PBE+D3(BJ) run on zirconium ditelluride (P-3m1) finished: volume = 28.1 Å³/atom
LDA run on As1 Br1 Ta4 (P4mm) (remark: doubtful: it includes the strain energy of another functional's geometry) finished: heat of formation = -0.24 eV atom⁻¹